Q: What does rev-vdW-DF2 give for the band of the bend of OH bonded to Hf and Si (mixed with the Si-O stretch of OH bonded to Si; bend of OH bonded to Si; the higher in wavenumber of 2 such; 2 modes per cell) at the reacting site before the step Hf-O-H* + ZrCl4 → Hf-O-ZrCl3* + HCl (earlier: HfCl4 binds at O-H and loses Cl as HCl, then H2O replaces the grafted group's Cl with OH, releasing HCl (three times)) on α-cristobalite SiO2(101) with 4.9 single silanols per nm² (1.6 nm² cell) (remark: not checked against measurements)?
A: The infrared intensity I_⊥ (per cell, field perpendicular to the surface plane) is 27 km/mol.

Task: estimate the rev-vdW-DF2 result for the band of the antisymmetric Si-Cl stretch of Cl bonded to Si (mixed with the symmetric Si-N stretch of NH bonded to two Si; 2 modes per cell) at the reacting site after the step N-H* + SiCl4 → N-SiCl3* + HCl on (0001) surface of β-Si3N4 bearing 6.0 NH2 and 6.0 NH per square nanometer (1.5 nm² cell) (remark: not checked against measurements; the product may have lower forms; less sure, as it couples to atoms that were held).
Answer: infrared intensity I_⊥ (per cell, field perpendicular to the surface plane) 3.5 km/mol

Task: estimate the rev-vdW-DF2 result for the band of the bend of OH bonded to three La (the highest in wavenumber of 3 such; one mode per cell) at the reacting site after the step O-HfCl3* + H2O → O-HfCl2(OH)* + HCl (earlier: HfCl4 binds at O-H and loses Cl as HCl) on hexagonal La2O3(0001) hydroxylated to 10.0 OH groups per nm² (1.2 nm² cell) (remark: not checked against measurements; one of several forms of this termination; the product may have lower forms).
Answer: infrared intensity I_⊥ (per cell, field perpendicular to the surface plane) 0.3 km/mol

Task: estimate the rev-vdW-DF2 result for the band of the bend of OH bonded to two Zn (the lower in wavenumber of 2 such; one mode per cell) at the reacting site before the step O-SiH3* + H2O → O-SiH2(OH)* + H2 (earlier: SiH3(NiPr2) binds at O-H and loses NiPr2 as HNiPr2) on amorphous InGaZnO4 with a surface OH density of 6.9 nm⁻² (1.2 nm² cell) (remark: not checked against measurements; one small patch, and a learned potential made the glass).
Answer: infrared intensity I_⊥ (per cell, field perpendicular to the surface plane) 0.0 km/mol

Task: estimate the rev-vdW-DF2 result for the band of the rock of CH3 bonded to Si (mixed with the antisymmetric Si-C stretch of CH3 bonded to Si; Al-O stretch of OH bonded to two Al; the 3rd highest in wavenumber of 3 such; 2 modes per cell) at the reacting site after the step O-H* + SiMe3(NMe2) → O-SiMe3* + HNMe2 on hydroxyl-terminated α-Al2O3(0001) (15.3 μ-OH/nm²) (1.4 nm² cell) (remark: not checked against measurements; the product may have lower forms).
Answer: infrared intensity I_⊥ (per cell, field perpendicular to the surface plane) 14 km/mol

Task: estimate the r2SCAN+rVV10 result for the band of the Ge-H stretch of GeH bonded to Cl and two Si (one mode per cell) at the reacting site before the step Cl* + H* → HCl(g) (with one atom from each of two neighbouring top atoms that aren't dimerised (GeH-Cl and GeH-H); each site atom also has an outer H) on Si (001) (2×1 phase, H-capped elsewhere) (2.4 nm² cell) (remark: not checked against measurements).
Answer: infrared intensity I_⊥ (per cell, field perpendicular to the surface plane) 0.2 km/mol

Q: What does r2SCAN+rVV10 give for the band of the antisymmetric Hf-O stretch of OH bonded to two Hf (mixed with the Hf-F stretch of F bonded to Hf and W; one mode per cell) at the reacting site after the step O-H* + WF6 → O-WF5* + HF on hydroxylated (-111) face of monoclinic-phase HfO2 with singly coordinated OH at 2.3 nm⁻² and bridging OH at 2.3 nm⁻² (1.3 nm² cell) (remark: not checked against measurements; other bonds also changed, which the equation doesn't show; the product may have lower forms; less sure, as it couples to atoms that were held)?
A: The infrared intensity I_⊥ (per cell, field perpendicular to the surface plane) is 3.1 km/mol.

Task: estimate the r2SCAN+rVV10 result for the band of the C-C stretch of CH bonded to two C and Ru (the lower in wavenumber of 2 such; one mode per cell) at the reacting site after the step RuCp2 → Ru(C5H5)* + C5H5* on bare (111)-oriented Rh (1.0 nm² cell) (remark: not checked against measurements; the product may have lower forms).
Answer: infrared intensity I_⊥ (per cell, field perpendicular to the surface plane) 5.2 km/mol

Q: What does r2SCAN+rVV10 give for the band of the bend of OH bonded to two Zr (the 3rd highest in wavenumber of 4 such; 3 modes per cell) at the reacting site before the step O-H* + SiMe3(NMe2) → O-SiMe3* + HNMe2 on hydroxylated monoclinic ZrO2(001), with 7.5 bridging OH per nm² (1.1 nm² cell) (remark: not checked against measurements; less sure, as it couples to atoms that were held)?
A: The infrared intensity I_⊥ (per cell, field perpendicular to the surface plane) is 70 km/mol.

Task: estimate the rev-vdW-DF2 result for the band of the antisymmetric Si-C stretch of CH3 bonded to Si (mixed with the rock of CH3 bonded to Si; the higher in wavenumber of 2 such; 2 modes per cell) at the reacting site after the step SiMe3(NMe2) → SiMe3* + NMe2* on adsorbate-free GaN(10-10) (1.0 nm² cell) (remark: not checked against measurements; the product may have lower forms).
Answer: infrared intensity I_⊥ (per cell, field perpendicular to the surface plane) 0.0 km/mol

Task: estimate the rev-vdW-DF2 result for the band of the Mo-O stretch of O bonded to Mo and two Ru (one mode per cell) at the reacting site after the step MoO2Cl2 → MoO2Cl* + Cl* on Ru(0001), with a quarter layer of O in hcp hollows (2×2) (1.0 nm² cell) (remark: not checked against measurements; the product may have lower forms).
Answer: infrared intensity I_⊥ (per cell, field perpendicular to the surface plane) 2.3 km/mol

Q: What does r2SCAN+rVV10 give for the band of the Ge-Cl stretch of Cl bonded to Ge (2 modes per cell) at the reacting site after the step MoO2Cl* → MoO2* + Cl* (earlier: MoO2Cl2 dissociates at its bond to Cl) on adsorbate-free Ge(100) with tilted dimers in a p(2×2) arrangement (1.3 nm² cell) (remark: not checked against measurements; the product may have lower forms)?
A: The infrared intensity I_⊥ (per cell, field perpendicular to the surface plane) is 23 km/mol.

Task: estimate the r2SCAN+rVV10 result for the band of the rock of CH3 bonded to C (mixed with the C-C stretch of CH3 bonded to C; wag of CH2 bonded to C and three Mo; the 3rd highest in wavenumber of 5 such; one mode per cell) at the reacting site after the step ZnEt2 → ZnEt* + Et* on bare (110)-oriented Mo (1.1 nm² cell) (remark: not checked against measurements; the product may have lower forms).
Answer: infrared intensity I_⊥ (per cell, field perpendicular to the surface plane) 0.0 km/mol

Q: What does HSE06-D3(BJ) give for the band of the umbrella of CH3 bonded to Mg and Si (one mode per cell) at the reacting site after the step SiMe3(NMe2) → SiMe3* + NMe2* on adsorbate-free MgO(100) (1.4 nm² cell) (remark: not checked against measurements; the product may have lower forms)?
A: The infrared intensity I_⊥ (per cell, field perpendicular to the surface plane) is 3.1 km/mol.